Task: estimate the r²SCAN result for Ni12In10SnBi3 (R3m, No. 160).
Answer: calculated bandgap energy 0.00 eV

Task: estimate the r²SCAN result for Ti19Ge2S36 (P-3m1, No. 164) (remark: the magnetic order is undecided).
Answer: magnetization M 0.02 μ_B/atom

Q: What does r²SCAN give for Co3RuPd2 (P4/mmm, No. 123)?
A: The ΔHf is 0.13 eV atom⁻¹.

Task: estimate the HSE06 result for La7Ti8Sb8AsO48 (P1, No. 1).
Answer: atomic volume 13.4 Å^3/atom

Q: What does r²SCAN give for LiAlGe2P4 (I-4, No. 82)?
A: The magnetization M is 0.00 μ_B/atom.

Q: What does G0W0 with spin-orbit coupling give for PdSiSe3 (C2/m, No. 12)?
A: The calculated bandgap energy is 2.00 eV.

Q: What does r²SCAN give for FeNiAs2 (Pmma)?
A: The largest site-resolved magnetic moment is 2.38 μB, the Js is 0.00 T, the abs(P(EF)) is 0.00 % and the E(lowest non-FM order) − E(FM) is -24 meV per magnetic atom.

Task: estimate the r²SCAN result for KScO2 (I-42d).
Answer: atomic volume 17.7 Å^3/atom

Task: estimate the r²SCAN result for ZnGeN2 (Pmc21, No. 26).
Answer: magnetization M 0.00 μ_B/atom

Q: What does r²SCAN give for LaPtThN3 (Imm2, No. 44)?
A: The D_calc is 10.95 g/cm3, the energy relative to the most stable decomposition products is 46 meV atom⁻¹ and the cohesive energy (E_coh) is 6.28 eV atom⁻¹.

Task: estimate the r²SCAN result for ThP2O7 (Pa-3).
Answer: rigidity modulus 30 GPa and tensile modulus 83 GPa

Task: estimate the r²SCAN result for a (310)-oriented surface of Sr2VSbO6 (Pna21, No. 33).
Answer: ionisation energy 4.30 eV